DFT results

Compound; Symmetry; System; Theory; Remark; Substitutional energy [eV]
HfSn3O8; P2/m; Bi substituting for Sn (site 2 of 2), 1 in 6; PET-MAD-S 1.6 (machine-learned potential); -; 3.07
Re3MoO12; P4/mmm; Cl substituting for O (site 4 of 4), 1 in 24; r2SCAN; doubtful; 2.48
triclinic AsIn6P5; P1; Si(P) center (site 4 of 5), 1 in 10; MS2; doubtful: it includes the strain energy of another functional's geometry; 1.84
B32 LiZn; -; Cd(Zn) center, 1 in 16; PET-MAD-S 1.6 (machine-learned potential); -; -0.05
tetragonal IScSe2Sn; I-4m2; Li(Sn) center, 1 in 5; PET-OMat-S (machine-learned potential); -; -1.49
hexagonal SnC (tin carbide); P63mc; Ga(Sn) center (site 2 of 2), 1 in 16; PBE+D3(BJ); doubtful: it includes the strain energy of another functional's geometry; 0.35
alpha-silicon nitride; P31c; C(N) center (site 3 of 4), 1 in 16; r2SCAN; doubtful: it includes the strain energy of another functional's geometry; 3.72
full-Heusler AlFe2Ta; Fm-3m; Mn(Fe) center, 1 in 16; PBEsol; -; 0.49